Computed values

SnPbAuI7 (space group P1) / PBEsol (remark: doubtful) / hole mass (harmonic mean over directions): 0.720 m_e
Sr2Ca2P2S (space group I4/mmm) / LDA (VWN) / hole mass (harmonic mean over directions): 0.382 m_e
KRb3Br2Cl2F4 (space group Amm2) / PBEsol (remark: doubtful) / hole mass (harmonic mean over directions): 2.856 m_e
In2Al2P3Sb (space group R3m) / LDA / hole mass (harmonic mean over directions): 0.218 m_e
LiScTe2 (space group P3m1) / PBEsol / hole mass (harmonic mean over directions): 0.261 m_e / shear modulus (Hill average): 6.90 GPa / Young's modulus (Hill average): 19.39 GPa / elastic constant C11: 66.14 GPa / elastic constant C12: 21.97 GPa
In5GaP2Sb4 (space group Cm) / HSE06 (remark: doubtful: the gap is so narrow that the bands may be inverted) / hole mass (harmonic mean over directions): 0.060 m_e
K3BiF6 (space group R3) / r²SCAN (remark: doubtful) / hole mass (harmonic mean over directions): 7.018 m_e
LiBeP (space group F-43m) / PBEsol / hole mass (harmonic mean over directions): 0.262 m_e / shear modulus (Hill average): 61.89 GPa / Young's modulus (Hill average): 147.3 GPa / elastic constant C11: 167.2 GPa / elastic constant C12: 35.15 GPa
Na2YBiTe3Se (space group Pm) / mTASK / hole mass (harmonic mean over directions): 0.735 m_e
Ag2GaBS4 (space group I-4) / MVS / hole mass (harmonic mean over directions): 0.887 m_e
LaAuO (space group P4/nmm) / MS0 (remark: doubtful: the gap is so narrow that the bands may be inverted) / hole mass (harmonic mean over directions): 0.677 m_e
KYSSe (space group R3m) / r²SCAN / hole mass (harmonic mean over directions): 0.556 m_e
CsKCd2Cl4Br2 (space group I4/mmm) / PBEsol / hole mass (harmonic mean over directions): 0.495 m_e / shear modulus (Hill average): 14.30 GPa / Young's modulus (Hill average): 37.53 GPa / highest zone-centre vibration of the computed cell: 263.1 cm⁻¹ / Poisson's ratio (Hill average): 0.312 / longitudinal speed of sound in a polycrystal: 3.638 km/s
SrGe2Se3 (space group P-3m1) / LDA / hole mass (harmonic mean over directions): 0.255 m_e / shear modulus (Hill average): 39.19 GPa / Young's modulus (Hill average): 97.18 GPa / elastic constant C11: 108.4 GPa / elastic constant C12: 26.90 GPa
CdMgZnTe3 (space group Cc) / PBEsol / hole mass (harmonic mean over directions): 0.242 m_e / shear modulus (Hill average): 15.55 GPa / Young's modulus (Hill average): 41.52 GPa / highest zone-centre vibration of the computed cell: 255.9 cm⁻¹ / energy of mixing from CdZn2Te3 and CdMg2Te3 in the Cc structure: 5.177 meV/atom / Poisson's ratio (Hill average): 0.335
KNaTl2I4 (space group P2/m) / mBEEF / hole mass (harmonic mean over directions): 0.882 m_e
GeS2O8 (space group C2/m) / r2SCAN+D3(BJ) (remark: doubtful) / hole mass (harmonic mean over directions): 3.981 m_e
Ca2CdZn3Se6 (space group P3m1) / r²SCAN / hole mass (harmonic mean over directions): 0.544 m_e
Ca2SiF8 (space group C2/m) / r²SCAN (remark: doubtful) / hole mass (harmonic mean over directions): 3.505 m_e
FrCs5H2F4 (space group C2/m) / PBEsol / hole mass (harmonic mean over directions): 7.883 m_e / shear modulus (Hill average): 9.40 GPa / Young's modulus (Hill average): 24.15 GPa / highest zone-centre vibration of the computed cell: 673.9 cm⁻¹ / energy of mixing from Fr3HF2 and Cs3HF2 in the P-3m1 structure: 1.848 meV/atom / Poisson's ratio (Hill average): 0.284
Li2ZnGeTe4 (space group I-42m) / TASK (remark: doubtful) / hole mass (harmonic mean over directions): 0.457 m_e
strontium hafnium selenide (space group P-1) / r²SCAN (remark: doubtful) / hole mass (harmonic mean over directions): 0.511 m_e
caesium tantalate (space group R-3) / TASK / hole mass (harmonic mean over directions): 1.899 m_e
Cs3ClBr2 (space group P-3m1) / rSCAN (remark: doubtful) / hole mass (harmonic mean over directions): 2.278 m_e